IrV3O9 (space group C2/c), Si on V's site, site 8f at 0.12 0.1 0.18 | r2SCAN with HSE06 band edges (remark: further charges may be stable) | unpaired electron number in the q = 0 state 1 | unpaired electron number in the q = -1 state 0.00